Computed values

β-silicon carbide, pair made of H in an interstitial position and H in an interstitial position by r2SCAN => (2+/0) level relative to the valence band maximum 0.41 eV